First-principles data

revTPSS run on fcc rhodium, [111] axis strained uniaxially by +1.2% finished: density of states N(E) averaged over approximately E_F ± 0.2 eV = 1.293 states/eV per atom, average Fermi velocity = 6.128 10⁵ m/s, strain-induced change in total energy = 3.212 meV atom⁻¹, longitudinal stress in uniaxial tension (+) or compression (−) = 6.194 GPa